First-principles data

compound	symmetry	case	functional	E_vac (most electronegative element) [eV]	net magnetic moment of the vacancy supercell relative to the pristine supercell [Bohr magnetons]
bismuth selenoiodide	Pnma	neutral vacancy on the Se sublattice (V_Se)	r²SCAN+rVV10	1.73	0.00
wurtzite-derived beryllium silicon nitride	-	neutral vacancy on the N sublattice (V_N)	DFT-r2SCAN	6.34	1